{"formula": "KAgNpBr6", "sg": "P-31c", "xc": "r²SCAN+rVV10 shifted to the HSE06 gap", "static refractive index n(0)": 1.87, "high-frequency dielectric constant": 3.49, "refractive index at a wavelength of 589 nm": 1.96, "birefringence in the long-wavelength limit": 0.031, "birefringence at 589 nm": 0.059, "energy at which direct absorption first reaches 1 per micrometre [eV]": 2.44}
{"formula": "Ga5P3Te2S", "sg": "Pmm2", "xc": "r²SCAN shifted to the HSE06 gap", "static refractive index n(0)": 2.95, "high-frequency dielectric constant": 8.72, "refractive index at a wavelength of 589 nm": 3.32, "birefringence in the long-wavelength limit": 0.036, "birefringence at 589 nm": 0.035, "energy at which direct absorption first reaches 1 per micrometre [eV]": 2.18}
{"formula": "KEu(SO4)2", "sg": "P-1", "xc": "r²SCAN shifted to the HSE06 gap", "static refractive index n(0)": 1.69, "high-frequency dielectric constant": 2.86, "refractive index at a wavelength of 589 nm": 1.77, "birefringence in the long-wavelength limit": 0.082, "birefringence at 589 nm": 0.123, "Abbe's number": 6.3}
{"formula": "Na3In3HfS8", "sg": "R-3m", "xc": "r²SCAN shifted to the HSE06 gap", "static refractive index n(0)": 2.38, "high-frequency dielectric constant": 5.67, "refractive index at a wavelength of 589 nm": 2.55, "birefringence in the long-wavelength limit": 0.194, "birefringence at 589 nm": 0.284, "energy at which direct absorption first reaches 1 per micrometre [eV]": 2.61}
{"formula": "Na10Be4Si4O17", "sg": "P-43m", "xc": "r²SCAN shifted to the HSE06 gap", "static refractive index n(0)": 1.56, "high-frequency dielectric constant": 2.42, "refractive index at a wavelength of 589 nm": 1.57, "Abbe's number": 69, "energy at which direct absorption first reaches 1 per micrometre [eV]": 6.95, "calculated blueshift of the absorption onset from the bandgap [eV]": 1.06}
{"formula": "PuCl6", "sg": "R-3", "xc": "r²SCAN+rVV10 shifted to the HSE06 gap", "static refractive index n(0)": 2.26, "high-frequency dielectric constant": 5.12, "refractive index at a wavelength of 589 nm": 2.94, "birefringence in the long-wavelength limit": 0.013, "birefringence at 589 nm": 0.059, "energy at which direct absorption first reaches 1 per micrometre [eV]": 1.79}
{"formula": "GeP2S6", "sg": "R3", "xc": "r²SCAN+rVV10 shifted to the HSE06 gap", "static refractive index n(0)": 2.70, "high-frequency dielectric constant": 7.30, "refractive index at a wavelength of 589 nm": 3.00, "birefringence in the long-wavelength limit": 0.374, "birefringence at 589 nm": 0.424, "energy at which direct absorption first reaches 1 per micrometre [eV]": 1.98}
{"formula": "scandium(III) sulfide (Sc2S3)", "sg": "C2/c", "xc": "r²SCAN shifted to the HSE06 gap", "static refractive index n(0)": 2.66, "high-frequency dielectric constant": 7.10, "refractive index at a wavelength of 589 nm": 2.96, "birefringence in the long-wavelength limit": 0.057, "birefringence at 589 nm": 0.089, "energy at which direct absorption first reaches 1 per micrometre [eV]": 2.46}
{"formula": "Ba6Bi2SbN", "sg": "P2_1/c", "xc": "r²SCAN shifted to the HSE06 gap with spin–orbit coupling", "static refractive index n(0)": 3.08, "high-frequency dielectric constant": 9.47, "refractive index at a wavelength of 589 nm": 3.69, "birefringence in the long-wavelength limit": 0.127, "birefringence at 589 nm": 0.217, "energy at which direct absorption first reaches 1 per micrometre [eV]": 1.16}
{"formula": "GaAtCl", "sg": "C2/m", "xc": "r²SCAN shifted to the HSE06 gap with spin–orbit coupling", "static refractive index n(0)": 2.24, "high-frequency dielectric constant": 5.00, "refractive index at a wavelength of 589 nm": 2.57, "birefringence in the long-wavelength limit": 0.480, "birefringence at 589 nm": 0.870, "energy at which direct absorption first reaches 1 per micrometre [eV]": 2.13}
{"formula": "KSbSeS", "sg": "P-1", "xc": "r²SCAN+rVV10 shifted to the HSE06 gap", "static refractive index n(0)": 2.54, "high-frequency dielectric constant": 6.43, "refractive index at a wavelength of 589 nm": 2.96, "birefringence in the long-wavelength limit": 0.648, "birefringence at 589 nm": 1.048, "energy at which direct absorption first reaches 1 per micrometre [eV]": 2.11}
{"formula": "BiMgPuO6", "sg": "P-31c", "xc": "r²SCAN shifted to the HSE06 gap", "static refractive index n(0)": 2.50, "high-frequency dielectric constant": 6.25, "refractive index at a wavelength of 589 nm": 2.86, "birefringence in the long-wavelength limit": 0.004, "birefringence at 589 nm": 0.172, "energy at which direct absorption first reaches 1 per micrometre [eV]": 2.34}
{"formula": "C8H7BrN2", "sg": "P2_1/c", "xc": "r²SCAN+rVV10 shifted to the HSE06 gap", "static refractive index n(0)": 1.85, "high-frequency dielectric constant": 3.43, "refractive index at a wavelength of 589 nm": 1.92, "birefringence in the long-wavelength limit": 0.337, "birefringence at 589 nm": 0.398, "Abbe's number": 16}
{"formula": "BaCaCdCl6", "sg": "P-31c", "xc": "r²SCAN+rVV10 shifted to the HSE06 gap", "static refractive index n(0)": 1.69, "high-frequency dielectric constant": 2.87, "refractive index at a wavelength of 589 nm": 1.72, "birefringence in the long-wavelength limit": 0.009, "birefringence at 589 nm": 0.010, "Abbe's number": 42}
{"formula": "Bi2ZnSnO6", "sg": "P21/c", "xc": "r²SCAN shifted to the HSE06 gap with spin–orbit coupling", "static refractive index n(0)": 2.42, "high-frequency dielectric constant": 5.86, "refractive index at a wavelength of 589 nm": 2.55, "birefringence in the long-wavelength limit": 0.052, "birefringence at 589 nm": 0.060, "Abbe's number": 15}
{"formula": "Ca2PdO4", "sg": "Pbam", "xc": "r²SCAN shifted to the HSE06 gap", "static refractive index n(0)": 2.29, "high-frequency dielectric constant": 5.26, "refractive index at a wavelength of 589 nm": 2.43, "birefringence in the long-wavelength limit": 0.211, "birefringence at 589 nm": 0.240, "energy at which direct absorption first reaches 1 per micrometre [eV]": 2.81}
{"formula": "Zn3(AsO4)2", "sg": "C2/c", "xc": "r²SCAN shifted to the HSE06 gap", "static refractive index n(0)": 1.73, "high-frequency dielectric constant": 2.99, "refractive index at a wavelength of 589 nm": 1.75, "birefringence in the long-wavelength limit": 0.015, "birefringence at 589 nm": 0.016, "Abbe's number": 43}
{"formula": "SrAlB3O6F2", "sg": "P2_1/c", "xc": "r²SCAN shifted to the HSE06 gap", "static refractive index n(0)": 1.54, "high-frequency dielectric constant": 2.38, "refractive index at a wavelength of 589 nm": 1.55, "birefringence in the long-wavelength limit": 0.087, "birefringence at 589 nm": 0.090, "Abbe's number": 86}
{"formula": "Rb2PbCd2Te4", "sg": "C2/m", "xc": "r²SCAN+rVV10 shifted to the HSE06 gap", "static refractive index n(0)": 2.68, "high-frequency dielectric constant": 7.18, "refractive index at a wavelength of 589 nm": 3.05, "birefringence in the long-wavelength limit": 0.071, "birefringence at 589 nm": 0.108, "energy at which direct absorption first reaches 1 per micrometre [eV]": 2.39}
{"formula": "SrPmAgS3", "sg": "P2_1/m", "xc": "r²SCAN shifted to the HSE06 gap", "static refractive index n(0)": 2.38, "high-frequency dielectric constant": 5.68, "refractive index at a wavelength of 589 nm": 2.54, "birefringence in the long-wavelength limit": 0.038, "birefringence at 589 nm": 0.048, "energy at which direct absorption first reaches 1 per micrometre [eV]": 2.72}
{"formula": "Fr2SiS3", "sg": "C2/m", "xc": "r²SCAN+rVV10 shifted to the HSE06 gap", "static refractive index n(0)": 1.94, "high-frequency dielectric constant": 3.75, "refractive index at a wavelength of 589 nm": 1.99, "birefringence in the long-wavelength limit": 0.087, "birefringence at 589 nm": 0.102, "Abbe's number": 25}
{"formula": "K2LiVCl6", "sg": "Fm-3m", "xc": "r²SCAN+U shifted to the HSE06 gap", "static refractive index n(0)": 1.74, "high-frequency dielectric constant": 3.04, "refractive index at a wavelength of 589 nm": 1.78, "Abbe's number": 24, "energy at which direct absorption first reaches 1 per micrometre [eV]": 3.02, "calculated blueshift of the absorption onset from the bandgap [eV]": 0.11}
{"formula": "K2NiMo2O8", "sg": "Cmce", "xc": "r²SCAN+U shifted to the HSE06 gap", "static refractive index n(0)": 1.84, "high-frequency dielectric constant": 3.40, "refractive index at a wavelength of 589 nm": 1.89, "birefringence in the long-wavelength limit": 0.016, "birefringence at 589 nm": 0.017, "Abbe's number": 28}
{"formula": "La3CuSiSe7", "sg": "P6_3", "xc": "r²SCAN+rVV10 shifted to the HSE06 gap", "static refractive index n(0)": 2.70, "high-frequency dielectric constant": 7.32, "refractive index at a wavelength of 589 nm": 2.94, "birefringence in the long-wavelength limit": 0.083, "birefringence at 589 nm": 0.120, "energy at which direct absorption first reaches 1 per micrometre [eV]": 2.78}